DFT results

ZnGeSbP in Pna21 by r2SCAN+rVV10 → D_calc 5.12 g/cc, signed distance to the hull of all other phases (positive above) 42 meV atom⁻¹, atomisation energy per atom 3.14 eV per atom
Mg5HgTl3Al in P4mm by DFT-PBE → D_calc 6.84 g/cc, signed distance to the hull of all other phases (positive above) 40 meV atom⁻¹, atomisation energy per atom 1.76 eV per atom, DOS(E_F) 0.43 per eV per atom